DFT results

formula  space group  method  result
orthorhombic Sc2HfCo  #62  r2SCAN meta-GGA  bare Drude plasma energy 2.09 eV; smallest principal value of unscreened ħω_p 1.63 eV; first (lowest) plasmon energy 14.73 eV; solar absorptance of an opaque sample 45 %; visible transmittance T_vis at a film thickness of 10 nm 22 %; spectral width of the indefinite-permittivity range 0.00 eV
Mg3Rh2Ga3  Cmcm  r2SCAN meta-GGA  bare Drude plasma energy 4.14 eV; smallest principal value of unscreened ħω_p 3.35 eV; first (lowest) plasmon energy 14.94 eV; −ε′/ε″ (633 nm) 0.20; solar absorptance of an opaque sample 38 %; visible transmittance T_vis at a film thickness of 10 nm 28 %
orthorhombic Ti3PtC  #74  r2SCAN meta-GGA  bare Drude plasma energy 2.69 eV; smallest principal value of unscreened ħω_p 2.41 eV; first (lowest) plasmon energy 11.28 eV; solar absorptance of an opaque sample 48 %; visible transmittance T_vis at a film thickness of 10 nm 27 %; spectral width of the indefinite-permittivity range 0.00 eV
tetragonal Y5Ga2B8  #127  r2SCAN meta-GGA  bare Drude plasma energy 2.59 eV; smallest principal value of unscreened ħω_p 2.23 eV; first (lowest) plasmon energy 16.80 eV; solar absorptance of an opaque sample 49 %; visible transmittance T_vis at a film thickness of 10 nm 30 %; spectral width of the indefinite-permittivity range 0.00 eV
orthorhombic VWIrPt  #47  r2SCAN meta-GGA  bare Drude plasma energy 6.14 eV; smallest principal value of unscreened ħω_p 5.94 eV; solar absorptance of an opaque sample 38 %; visible transmittance T_vis at a film thickness of 10 nm 11 %; spectral width of the indefinite-permittivity range 0.00 eV; mean imaginary dielectric constant ε₂ due to interband transitions at wavelengths of 800 to 2500 nm 30
CeNiAl  P-62m  r2SCAN meta-GGA  bare Drude plasma energy 2.05 eV; smallest principal value of unscreened ħω_p 1.50 eV; first (lowest) plasmon energy 14.35 eV; solar absorptance of an opaque sample 42 %; visible transmittance T_vis at a film thickness of 10 nm 21 %; spectral width of the indefinite-permittivity range 0.00 eV
monoclinic Y5GeTe5  #12  r²SCAN+rVV10  bare Drude plasma energy 2.69 eV; smallest principal value of unscreened ħω_p 2.43 eV; first (lowest) plasmon energy 0.94 eV; width of the transparency window above the plasmon 0.34 eV; solar absorptance of an opaque sample 68 %; visible transmittance T_vis at a film thickness of 10 nm 54 %
orthorhombic LaZrSe3  #63  r²SCAN+rVV10  bare Drude plasma energy 2.58 eV; smallest principal value of unscreened ħω_p 1.14 eV; first (lowest) plasmon energy 16.96 eV; solar absorptance of an opaque sample 68 %; visible transmittance T_vis at a film thickness of 10 nm 67 %; spectral width of the indefinite-permittivity range 0.68 eV
tetragonal CaLaAg4Si4  #123  r2SCAN meta-GGA  bare Drude plasma energy 4.30 eV; smallest principal value of unscreened ħω_p 4.00 eV; first (lowest) plasmon energy 13.88 eV; solar absorptance of an opaque sample 47 %; visible transmittance T_vis at a film thickness of 10 nm 33 %; spectral width of the indefinite-permittivity range 0.00 eV
orthorhombic ScGaAl6  #65  r2SCAN meta-GGA  bare Drude plasma energy 6.99 eV; smallest principal value of unscreened ħω_p 6.60 eV; first (lowest) plasmon energy 15.24 eV; −ε′/ε″ (633 nm) 0.52; solar absorptance of an opaque sample 24 %; visible transmittance T_vis at a film thickness of 10 nm 8 %
Ba2Ti2O5  Pmmm  r²SCAN+U  bare Drude plasma energy 2.22 eV; smallest principal value of unscreened ħω_p 1.09 eV; first (lowest) plasmon energy 0.78 eV; interband transition threshold 0.72 eV; width of the transparency window above the plasmon 0.00 eV; solar absorptance of an opaque sample 79 %
cubic CaMg3  #225  r2SCAN meta-GGA  bare Drude plasma energy 5.05 eV; first (lowest) plasmon energy 10.35 eV; −ε′/ε″ (633 nm) 0.92; solar absorptance of an opaque sample 27 %; visible transmittance T_vis at a film thickness of 10 nm 26 %; mean imaginary dielectric constant ε₂ due to interband transitions at wavelengths of 800 to 2500 nm 39
orthorhombic Ni5Ga  #65  r2SCAN meta-GGA  bare Drude plasma energy 4.90 eV; smallest principal value of unscreened ħω_p 4.60 eV; first (lowest) plasmon energy 12.65 eV; −ε′/ε″ (633 nm) 0.53; solar absorptance of an opaque sample 31 %; visible transmittance T_vis at a film thickness of 10 nm 22 %
CaScGa2  Amm2  r2SCAN meta-GGA  bare Drude plasma energy 2.64 eV; smallest principal value of unscreened ħω_p 1.20 eV; first (lowest) plasmon energy 13.19 eV; −ε′/ε″ (633 nm) 0.06; solar absorptance of an opaque sample 47 %; visible transmittance T_vis at a film thickness of 10 nm 30 %
tetragonal AuSn3  #121  r2SCAN meta-GGA  bare Drude plasma energy 4.12 eV; smallest principal value of unscreened ħω_p 3.24 eV; first (lowest) plasmon energy 13.12 eV; −ε′/ε″ (633 nm) 0.88; solar absorptance of an opaque sample 21 %; visible transmittance T_vis at a film thickness of 10 nm 11 %
tetragonal SrIr4In6  #121  r2SCAN meta-GGA  bare Drude plasma energy 2.41 eV; smallest principal value of unscreened ħω_p 2.33 eV; first (lowest) plasmon energy 12.05 eV; solar absorptance of an opaque sample 49 %; visible transmittance T_vis at a film thickness of 10 nm 36 %; spectral width of the indefinite-permittivity range 0.00 eV